{"formula": "O₆PbSnSrTi", "sg": "P4/nmm, No. 129", "xc": "DFT (PBE)", "remark": "doubtful", "electron effective mass m* [m₀]": 0.72}
{"formula": "Sc3AlN4", "sg": "P-43m", "xc": "DFT (r2SCAN)", "electron effective mass m* [m₀]": 0.48}
{"formula": "Hf₂S₃Se₅Zr₂", "sg": "P3m1, No. 156", "case": "+3% (0001) biaxial strain", "xc": "DFT (r2SCAN)", "electron effective mass m* [m₀]": 0.60}
{"formula": "AlGa₂In₃N₆", "sg": "Cm, No. 8", "xc": "AM05", "electron effective mass m* [m₀]": 0.09}
{"formula": "C₂HgO₆Zn", "sg": "R-3, No. 148", "xc": "DFT (PBE)", "electron effective mass m* [m₀]": 0.72}
{"formula": "In₃N₈Sc₄Y", "sg": "Pm, No. 6", "case": "-2% (001) biaxial strain", "xc": "DFT (PBEsol)", "electron effective mass m* [m₀]": 0.42}
{"formula": "Mo₃O₁₂W", "sg": "Pm, No. 6", "case": "+1.5% (001) biaxial strain", "xc": "r²SCAN+rVV10", "electron effective mass m* [m₀]": 1.17}
{"formula": "AlGaLa₂O₆", "sg": "R-3, No. 148", "xc": "r²SCAN+rVV10", "electron effective mass m* [m₀]": 1.33}
{"formula": "MoS₂Se₂W", "sg": "P-6m2, No. 187", "case": "-0.5% axial strain in the [1-100] direction", "xc": "GFN1-xTB (tight binding)", "remark": "doubtful: it relaxed to a cell whose proportions differ from the given one's by over 8%", "electron effective mass m* [m₀]": 0.83}
{"formula": "lithium hexahydroaluminate", "sg": "R-3, No. 148", "case": "+2% axial strain in the [0001] direction", "xc": "MS2", "electron effective mass m* [m₀]": 0.66}
{"formula": "GeO₆Si₂", "sg": "C2, No. 5", "case": "+0.75% axial strain in the [100] direction", "xc": "GLLB-SC", "electron effective mass m* [m₀]": 0.60}
{"formula": "SeTe₃W₂", "sg": "C2/m, No. 12", "xc": "DFT (LDA)", "remark": "doubtful", "electron effective mass m* [m₀]": 0.43}
{"formula": "LaYAl2O6", "sg": "R32", "xc": "DFT (r2SCAN)", "electron effective mass m* [m₀]": 1.23}
{"formula": "N₈Si₃Zr₃", "sg": "Pm, No. 6", "xc": "DFT (PBEsol)", "electron effective mass m* [m₀]": 0.82}
{"formula": "O₈SiSn₃", "sg": "P2, No. 3", "case": "under uniaxial strain of +3% in the [100] direction, other dimensions fixed", "xc": "DFT (PBE)", "electron effective mass m* [m₀]": 0.18}
{"formula": "Rb4HCl3", "sg": "Imma", "xc": "RPBE", "electron effective mass m* [m₀]": 0.84}
{"formula": "Ba₂LaO₆Sb", "sg": "R-3, No. 148", "case": "+1% (0001) biaxial strain", "xc": "DFT (r2SCAN)", "remark": "doubtful", "electron effective mass m* [m₀]": 0.68}
{"formula": "Al₂N₄ScY", "sg": "Fmmm, No. 69", "xc": "DFT (PBEsol)", "electron effective mass m* [m₀]": 0.37}
{"formula": "trirutile magnesium tantalate", "case": "at 8 gigapascals", "xc": "GLLB-SC", "electron effective mass m* [m₀]": 2.07}
{"formula": "B₄N₇Sc₃", "sg": "Cm, No. 8", "case": "at 2 gigapascals", "xc": "rVV10", "electron effective mass m* [m₀]": 0.54}
{"formula": "BiTeI", "case": "sheet", "xc": "PW91", "electron effective mass m* [m₀]": 0.19}
{"formula": "AlB₃N₄", "sg": "Pm, No. 6", "xc": "GLLB-SC", "electron effective mass m* [m₀]": 0.72}
{"formula": "K2AgAlCl6", "sg": "Fm-3m", "case": "+0.8% biaxial strain in the (001) plane", "xc": "DFT (PBE)", "electron effective mass m* [m₀]": 0.32}
{"formula": "Hf₂MgO₆Zn", "sg": "R3, No. 146", "case": "biaxially strained by -2.4% in the (0001) plane, cell otherwise fixed", "xc": "GLLB-SC", "electron effective mass m* [m₀]": 0.48}
{"formula": "Al₂MnTe₄", "sg": "Fmm2, No. 42", "case": "biaxially strained by -2.4% in the (001) plane, cell otherwise fixed", "xc": "DFT (PBEsol)", "remark": "doubtful: the gap is so narrow that the bands may be inverted", "electron effective mass m* [m₀]": 0.65}
{"formula": "Cs2Na2OBr2", "sg": "I4/mmm", "xc": "DFT (LDA)", "electron effective mass m* [m₀]": 0.35}
{"formula": "HfO₈Si₂Zr", "sg": "C2/m, No. 12", "xc": "DFT (PBEsol)", "remark": "doubtful", "electron effective mass m* [m₀]": 1.18}
{"formula": "SrPbTi2O6", "sg": "P4/mmm", "xc": "DFT (PBEsol)", "remark": "doubtful", "electron effective mass m* [m₀]": 0.61}
{"formula": "ZnTiO3", "sg": "C2/m", "xc": "DFT (PBEsol)", "electron effective mass m* [m₀]": 1.43}
{"formula": "BaMgTe2O7", "sg": "Ama2", "case": "+3% uniaxial strain along [100], other dimensions held", "xc": "DFT (PBEsol)", "electron effective mass m* [m₀]": 1.14}
{"formula": "Bi₂GeSnTe₅", "sg": "R3m, No. 160", "xc": "DFT (r2SCAN)", "remark": "doubtful", "electron effective mass m* [m₀]": 0.20}
{"formula": "O₂SnZn", "sg": "P4mm, No. 99", "xc": "DFT (LDA)", "remark": "doubtful", "electron effective mass m* [m₀]": 0.33}